In (Fm-3m, cubic), (001) face, 16.8-Å-thick slab | DFT-PBE | average nearest-neighbor distance 3.365 Å | distance between the top and bottom atomic planes of the slab 14.21 Å | shortest interatomic distance 3.362 Å
NbHfCN (R3m, rhombohedral), Ta on the Nb site (Ta_Nb), 1 of 7 replaced | SevenNet-l3i5 (machine-learned potential) | ΔE_sub -0.17 eV
In3Al2As4Sb (R3m), (11-20) surface, 8.6 Å film | DFT-PBE | electron affinity χ 3.92 eV
Sn3HfO8 (Cmmm, orthorhombic), Al on the Sn site (Al_Sn) (site 1 of 2), 1 of 6 replaced | DFT-r2SCAN | unit-cell edge length a 6.714 Å | unit-cell edge length b 6.715 Å | cell length c 6.331 Å | mean distance between the dopant and its 6 nearest neighbours 1.946 Å | ΔV/V (per-atom volumes) -2.781 %
Sn2Si3C4Ge (Cm), P substituting for C (site 3 of 4), 1 in 12 | SevenNet-0 (machine-learned potential) | ΔE_sub -1.02 eV
Zn2HgTe3 (P3m1, trigonal) | HSE06@PBE | theoretical energy gap 1.10 eV
Mg14MoGa (Amm2) | DFT-r2SCAN | density of electronic states g(E) within roughly 0.4 eV on either side of the Fermi level 0.509 states/eV per atom
rhombohedral FeF3 (R-3c) | DFT-r2SCAN (remark: not the ground state; doubtful) | theoretical energy of the lowest unoccupied state relative to the highest occupied state 1.433 eV
Ga4TeSeS2 (P3m1, trigonal), neutral vacant S site (Va_S) (site 1 of 2), supercell size: 32 atoms | DFT-HSE06 | theoretical width of the largest electronic gap close to EF 0.399 eV | theoretical energy of the lowest unoccupied state relative to the highest occupied state 0.399 eV
Ge3C (Cm, monoclinic), In on the Ge site (In_Ge) (site 1 of 12), 1 of 36 replaced | DFT-PBEsol (remark: doubtful: it relaxed to a cell whose proportions differ from the given one's by over 8%) | density of electronic states g(E) within roughly 0.4 eV on either side of the Fermi level 0.138 states/eV per atom
MnSbS3 (R-3, rhombohedral), neutral S on the Sb site (S_Sb), supercell size: 30 atoms | DFT-PBEsol | theoretical energy of the lowest unoccupied state relative to the highest occupied state 0.000 eV
NbSiAs (P4/nmm), (100) surface, 10.4 Å film | DFT-PBE | work function φ 4.44 eV
Te2As2S (C2/m, monoclinic), (010) face, 7.7-Å-thick slab | DFT-PBE | average nearest-neighbor distance 2.465 Å | distance between the top and bottom atomic planes of the slab 6.402 Å | shortest interatomic distance 2.134 Å
Al3GaB2As6 (Cm, monoclinic), neutral interstitial Ga (Ga_i), vs. pure elements, 36 atoms/cell | DFT-PBE | ΔEf 1.93 eV
Mg4GeSiO8 (P3m1, trigonal), neutral vacant O site (Va_O) (site 3 of 4), vs. pure elements, 28 atoms/cell | DFT-PBEsol | ΔEf 4.13 eV
IrPtGe2 (Pmn21), (100) surface, 5.5 Å film | DFT-r2SCAN | surface energy γ 1.61 J/m²
Ti3HfO8 (Immm, orthorhombic), vanadium on the Ti site (site 1 of 2), 1 of 9 replaced | DFT-PBEsol | total spin magnetic moment of the cell 1 μB
NaLiTaNbO6 (R3) | HSE06@PBE | theoretical width of the largest electronic gap close to EF 5.099 eV | theoretical energy of the lowest unoccupied state relative to the highest occupied state 5.099 eV
MnCoCTe (Pmn21, orthorhombic) | SevenNet-l3i5 (machine-learned potential) | lowest optical-branch frequency at the BZ center (negative for an imaginary mode) 81.43 1/cm
ZrHf3O8 (P1, triclinic) | DFT-PBEsol | orientationally averaged effective hole mass (harmonic average) 1.905 m₀ | ΔH_mix relative to HfO2 (Pca21) and ZrO2 (Pca21) 0.376 meV atom⁻¹
AlB2-type VB2 (P6/mmm) | DFT-r2SCAN | unit-cell edge length a 2.988 Å | cell length c 3.015 Å [experimental value: a = 2.998 Å]
WSeTe (P63mc, hexagonal) | rVV10 | V/N 23.8 Å³/atom
Al3Ga2InAs2P4 (P1, triclinic), neutral vacant Al site (Va_Al) (site 3 of 3), supercell size: 36 atoms | r2SCAN+D4 (remark: doubtful: the moment doesn't fit the electron count, so bands are partly filled on this k-mesh) | total spin magnetic moment of the cell 0.557 μB | highest spin magnetic moment among all atomic sites 0.122 μB
PbCaF4 (P21/m, monoclinic), (010) face, 3.8-Å-thick slab | DFT-PBEsol | surface energy γ 0.25 J/m²
Al3Ga2 (C2/m, monoclinic) | PBE+D4 (remark: doubtful) | density of electronic states g(E) within roughly 0.4 eV on either side of the Fermi level 0.361 states/eV per atom
wurtzite AlN, (11-20) face, 7.8-Å-thick slab | HSE06@PBE | theoretical Eg^dir 3.947 eV [experimental value: bulk AlN (wurtzite, P63mc): band gap 6.2 eV (298 K)]
SnGeSb2Te5 (Cm, monoclinic), (010) face, 6.1-Å-thick slab | DFT-PBE | electron affinity χ 3.64 eV
Ge5Si7 (P3m1, trigonal) | GFN1-xTB (tight binding) | polycrystalline shear modulus in the Voigt-Reuss-Hill approximation 39.25 GPa | modulus of elasticity (Hill average) 100.8 GPa | elastic constant C11 138.1 GPa | elastic constant C12 53.43 GPa | elastic constant C13 40.66 GPa
K3Cl2Br (Immm), (001) surface, 13.8 Å film | DFT-PBE | ionization potential 5.64 eV
CdPt6Li (P4/mmm, tetragonal) | DFT-PBEsol | unit-cell edge length a 3.905 Å | cell length c 7.813 Å | density 17.97 g/cm³ | average nearest-neighbor distance 2.715 Å | average distance between Pt and its 12 nearest neighbours 2.762 Å
Cd3Pd (Pm-3m, cubic), (111) face, 9.6-Å-thick slab | DFT-PBEsol (remark: doubtful) | density of electronic states g(E) within roughly 0.2 eV on either side of the Fermi level 0.519 states/eV per atom
V2HfH4 (I41/a, tetragonal) | BLYP | enthalpy of formation -0.31 eV atom⁻¹